Calculated properties

| compound | system | method | remark | BE w.r.t. interstitial H at 6.3 Å into Ge (BE > 0 if bound, EF = E_VBM of Ge) [eV] | energy gained on trapping H from an interstitial site 6.3 Å deep in the Ge with EF at Ge midgap [eV] | energy cost of moving the bound H to an interstitial site 6.3 Å into the Ge when the Fermi level lies at the Ge conduction band minimum (CBM) [eV] |
|---|---|---|---|---|---|---|
| boron substituting for germanium with added hydrogen close to the interface between GeO2 and Ge(001) | 3.6 Å on the germanium side of interface no. 1 | r²SCAN | one site in one model; not checked against measurements | 1.00 | 1.00 | 0.81 |